{"formula": "Si dangling bond back-bonded to three O atoms near the SiO₂/Si(110) interface", "case": "4.3 Å into the amorphous SiO2 from interface 2, total charge 0, reaction: Si-H + H2O → Si-OH + H2", "xc": "HISS", "remark": "one path at one site in one model; may include a change elsewhere in the stack; the reactants have a lower arrangement; not checked against measurements", "IS energy vs. isolated neutral passivated site + H₂O(g) [eV]": 0.50}